{"formula": "CsLiSnTe2", "sg": "C2/m, #12", "case": "119Sn Mössbauer spectroscopy", "xc": "r²SCAN+rVV10", "Sn isomer shift relative to CaSnO3 or SnO2 [mm/s]": 3.05, "tin quadrupole splitting Δ [mm/s]": 1.31, "Vzz(Sn) [×10²¹ V/m²]": -15.8, "tin electric field gradient (EFG) asymmetry parameter": 0.06}
{"formula": "La5AlSn2", "sg": "I4/mcm, #140", "case": "119Sn Mössbauer spectroscopy", "xc": "r²SCAN", "Sn isomer shift relative to CaSnO3 or SnO2 [mm/s]": 1.92, "tin quadrupole splitting Δ [mm/s]": -1.15, "Vzz(Sn) [×10²¹ V/m²]": 12.9, "tin electric field gradient (EFG) asymmetry parameter": 0.67}
{"formula": "Sc2SnSe", "sg": "Pmmn", "case": "119Sn Mössbauer spectrum", "xc": "r²SCAN", "Sn isomer shift relative to CaSnO3 or SnO2 [mm/s]": 1.97, "tin quadrupole splitting Δ [mm/s]": -0.95, "Vzz(Sn) [×10²¹ V/m²]": 10.8, "tin electric field gradient (EFG) asymmetry parameter": 0.59}
{"formula": "Ni8Sn2Ge", "sg": "Immm", "case": "119Sn Mössbauer spectrum", "xc": "r²SCAN", "Sn isomer shift relative to CaSnO3 or SnO2 [mm/s]": 1.30, "tin quadrupole splitting Δ [mm/s]": 0.34, "Vzz(Sn) [×10²¹ V/m²]": -4.02, "tin electric field gradient (EFG) asymmetry parameter": 0.30}
{"formula": "MgSn", "sg": "C2/m", "case": "119Sn Mössbauer spectrum", "xc": "r²SCAN", "Sn isomer shift relative to CaSnO3 or SnO2 [mm/s]": 2.36, "tin quadrupole splitting Δ [mm/s]": 1.16, "Vzz(Sn) [×10²¹ V/m²]": -13.5, "tin electric field gradient (EFG) asymmetry parameter": 0.50}
{"formula": "LiMgPdSn", "sg": "F-43m", "case": "119Sn Mössbauer spectrum", "xc": "r²SCAN", "Sn isomer shift relative to CaSnO3 or SnO2 [mm/s]": 1.61, "tin quadrupole splitting Δ [mm/s]": 0.00}
{"formula": "NiRhCuSn", "sg": "F-43m, #216", "case": "119Sn Mössbauer spectroscopy", "xc": "r²SCAN", "Sn isomer shift relative to CaSnO3 or SnO2 [mm/s]": 1.30, "tin quadrupole splitting Δ [mm/s]": 0.00}
{"formula": "KScSn2Br8", "sg": "P2/m, #10", "case": "119Sn Mössbauer spectroscopy", "xc": "r²SCAN+rVV10", "Sn isomer shift relative to CaSnO3 or SnO2 [mm/s]": 4.17, "tin quadrupole splitting Δ [mm/s]": 0.31, "Vzz(Sn) [×10²¹ V/m²]": -3.63, "tin electric field gradient (EFG) asymmetry parameter": 0.31}
{"formula": "Sr8In2Sn", "sg": "C2/m, #12", "case": "119Sn Mössbauer spectroscopy", "xc": "r²SCAN", "Sn isomer shift relative to CaSnO3 or SnO2 [mm/s]": 1.97, "tin quadrupole splitting Δ [mm/s]": -0.59, "Vzz(Sn) [×10²¹ V/m²]": 6.52, "tin electric field gradient (EFG) asymmetry parameter": 0.79}
{"formula": "SrPt2SnSb", "sg": "P21/m", "case": "119Sn Mössbauer spectrum", "xc": "r²SCAN", "Sn isomer shift relative to CaSnO3 or SnO2 [mm/s]": 1.68, "tin quadrupole splitting Δ [mm/s]": -0.44, "Vzz(Sn) [×10²¹ V/m²]": 4.81, "tin electric field gradient (EFG) asymmetry parameter": 0.82}
{"formula": "NiSn(PO4)2", "sg": "P21/m, #11", "case": "119Sn Mössbauer spectroscopy", "xc": "r²SCAN", "Sn isomer shift relative to CaSnO3 or SnO2 [mm/s]": -0.07, "tin quadrupole splitting Δ [mm/s]": 0.69, "Vzz(Sn) [×10²¹ V/m²]": 7.18, "tin electric field gradient (EFG) asymmetry parameter": 1}
{"formula": "Hf3SnN2", "sg": "P63/mmc", "case": "119Sn Mössbauer spectrum", "xc": "r²SCAN", "Sn isomer shift relative to CaSnO3 or SnO2 [mm/s]": 1.95, "tin quadrupole splitting Δ [mm/s]": 2.10, "Vzz(Sn) [×10²¹ V/m²]": -25.4, "tin electric field gradient (EFG) asymmetry parameter": 0.00}
{"formula": "BaCaMg2Sn2", "sg": "P-3m1, #164", "case": "119Sn Mössbauer spectroscopy", "xc": "r²SCAN", "Sn isomer shift relative to CaSnO3 or SnO2 [mm/s]": 1.80, "tin quadrupole splitting Δ [mm/s]": -0.07, "Vzz(Sn) [×10²¹ V/m²]": 0.86, "tin electric field gradient (EFG) asymmetry parameter": 0.00}
{"formula": "Y3Rh2PtSn3", "sg": "P-62m", "case": "119Sn Mössbauer spectrum", "xc": "r²SCAN", "Sn isomer shift relative to CaSnO3 or SnO2 [mm/s]": 1.68, "tin quadrupole splitting Δ [mm/s]": 1.03, "Vzz(Sn) [×10²¹ V/m²]": -12.4, "tin electric field gradient (EFG) asymmetry parameter": 0.01}
{"formula": "SrIrSn2", "sg": "Cmcm, #63", "case": "119Sn Mössbauer spectroscopy", "xc": "r²SCAN", "Sn isomer shift relative to CaSnO3 or SnO2 [mm/s]": 1.84, "tin quadrupole splitting Δ [mm/s]": -1.12, "Vzz(Sn) [×10²¹ V/m²]": 13.3, "tin electric field gradient (EFG) asymmetry parameter": 0.31}
{"formula": "La2SnBi4", "sg": "I4/mmm", "case": "119Sn Mössbauer spectrum", "xc": "r²SCAN+rVV10", "Sn isomer shift relative to CaSnO3 or SnO2 [mm/s]": 2.60, "tin quadrupole splitting Δ [mm/s]": -1.08, "Vzz(Sn) [×10²¹ V/m²]": 13.0, "tin electric field gradient (EFG) asymmetry parameter": 0.00}
{"formula": "Hf3V8Sn", "sg": "P3m1, #156", "case": "119Sn Mössbauer spectroscopy", "xc": "r²SCAN", "Sn isomer shift relative to CaSnO3 or SnO2 [mm/s]": 1.31, "tin quadrupole splitting Δ [mm/s]": 0.18, "Vzz(Sn) [×10²¹ V/m²]": -2.11, "tin electric field gradient (EFG) asymmetry parameter": 0.24}
{"formula": "Co2ScSnO6", "sg": "R3, #146", "case": "119Sn Mössbauer spectroscopy", "xc": "r²SCAN", "Sn isomer shift relative to CaSnO3 or SnO2 [mm/s]": 0.27, "tin quadrupole splitting Δ [mm/s]": -0.36, "Vzz(Sn) [×10²¹ V/m²]": 4.39, "tin electric field gradient (EFG) asymmetry parameter": 0.00}
{"formula": "PtAuSn2", "sg": "P-3m1, #164", "case": "119Sn Mössbauer spectroscopy", "xc": "r²SCAN", "Sn isomer shift relative to CaSnO3 or SnO2 [mm/s]": 1.96, "tin quadrupole splitting Δ [mm/s]": -0.32, "Vzz(Sn) [×10²¹ V/m²]": 3.80, "tin electric field gradient (EFG) asymmetry parameter": 0.00}
{"formula": "CaAg2SnF8", "sg": "P2/m, #10", "case": "119Sn Mössbauer spectroscopy", "xc": "r²SCAN", "Sn isomer shift relative to CaSnO3 or SnO2 [mm/s]": -0.21, "tin quadrupole splitting Δ [mm/s]": -1.11, "Vzz(Sn) [×10²¹ V/m²]": 13.4, "tin electric field gradient (EFG) asymmetry parameter": 0.12}
{"formula": "Ti2Sn", "sg": "I4/mmm", "case": "119Sn Mössbauer spectrum", "xc": "r²SCAN", "Sn isomer shift relative to CaSnO3 or SnO2 [mm/s]": 1.67, "tin quadrupole splitting Δ [mm/s]": 0.59, "Vzz(Sn) [×10²¹ V/m²]": -6.93, "tin electric field gradient (EFG) asymmetry parameter": 0.40}
{"formula": "Au2SnTe3", "sg": "P-3m1, #164", "case": "119Sn Mössbauer spectroscopy", "xc": "r²SCAN+rVV10", "Sn isomer shift relative to CaSnO3 or SnO2 [mm/s]": 2.78, "tin quadrupole splitting Δ [mm/s]": 0.15, "Vzz(Sn) [×10²¹ V/m²]": -1.86, "tin electric field gradient (EFG) asymmetry parameter": 0.00}
{"formula": "C4H14Br4N2Sn", "sg": "P21/c", "case": "119Sn Mössbauer spectrum", "xc": "r²SCAN+rVV10", "Sn isomer shift relative to CaSnO3 or SnO2 [mm/s]": 0.98, "tin quadrupole splitting Δ [mm/s]": -0.30, "Vzz(Sn) [×10²¹ V/m²]": 3.41, "tin electric field gradient (EFG) asymmetry parameter": 0.59}
{"formula": "ScGaSn2", "sg": "P4/mmm, #123", "case": "119Sn Mössbauer spectroscopy", "xc": "r²SCAN", "Sn isomer shift relative to CaSnO3 or SnO2 [mm/s]": 2.30, "tin quadrupole splitting Δ [mm/s]": -1.08, "Vzz(Sn) [×10²¹ V/m²]": 12.7, "tin electric field gradient (EFG) asymmetry parameter": 0.44}